| Crystal | Symmetry | Method | Result |
|---|---|---|---|
| GaPt3Ca2Ge4 | P-4m2, No. 115 | r2SCAN | n(Ge 4s) per atom summed over filled states 1.5; occupied Ge 4s band center relative to the Fermi level -9.12 eV; n(Ge 4p) per atom summed over filled states 3.0; occupied Ge 4p band center relative to the Fermi level -3.79 eV |
| RbCuInF6 | Imma | r²SCAN+U | n(Rb 4p) per atom summed over filled states 6.0; mean energy of the filled rubidium 4p states measured from the valence band edge -8.78 eV; n(Cu 3d) per atom summed over filled states 9.1; mean energy of the filled copper 3d states measured from the valence band edge -2.85 eV; n(In 5s) per atom summed over filled states 0.4; mean energy of the filled indium 5s states measured from the valence band edge -5.69 eV |